Computed values

[LC-ωPBE-D3(BJ)/SMD//B3LYP-D4 with no outer waters] the aqueous conversion of [Ge(C2H5NO2)(OH)(H2O)]⁺ (trigonal pyramidal, singlet, ligand bound by 1 carboxyl O, protonated at amine N) to [Ge(C2H4NO2)(H2O)]⁺ (trigonal pyramidal, singlet, ligand bound by 1 amine N and 1 carboxyl O), balanced by liquid water; ligand, in any protonation state: glycinate (remark: not checked against measurements): ΔG°(25 °C) = 1.2 kJ mol⁻¹